Computed values

r2SCAN+rVV10//rev-vdW-DF2 gives the elementary step CCC* + * → C2* + C* on Ru(0001) (remark: the same calculation in rev-vdW-DF2 missed its lab check; only an estimate, as no saddle converged) an activation barrier from the adsorbed reactant of 1.34 eV.

RPBE//rev-vdW-DF2 predicts that the reaction NH2N* → NH2* + N* on Mo(110) has an activation barrier from the adsorbed reactant of 0.52 eV.